First-principles data

Crystal & Method & Remark & Harmonic free energy of adsorption at 10 Pa (200 °C) [eV] & Harmonic free energy of adsorption at 10 Pa (300 °C) [eV] & Harmonic free energy of adsorption at 10 Pa (400 °C) [eV] \\
\hline
Al(CH3CH(CH2)CH3)2Cp adsorbed on Al/Cu-terminated η2-CuAl(001) (axes b < c < a) & optB88-vdW//rev-vdW-DF2 & the same calculation in rev-vdW-DF2 missed its lab check on binding energies; an adsorbate's ring lies on the surface, and has nearly left its metal & -0.37 & -0.03 & 0.31 \\
Ru(CO)5 adsorbed on Al/Ru-terminated RuAl(110) & optB88-vdW//rev-vdW-DF2 & the same calculation in rev-vdW-DF2 missed its lab check on binding energies; a pose with a barely broken bond is lower; some starts fell apart, so it may be short-lived & -2.55 & -2.23 & -1.93 \\
NiCp2 adsorbed on Al-terminated Ni2Al3(10-11) & RPBE//rev-vdW-DF2 & the same calculation in rev-vdW-DF2 missed its lab check on binding energies & 0.56 & 0.84 & 1.13 \\
F adatom on Rh(100) & r2SCAN+rVV10//rev-vdW-DF2 & the same calculation in rev-vdW-DF2 missed its lab check on binding energies & -2.99 & -2.79 & -2.58 \\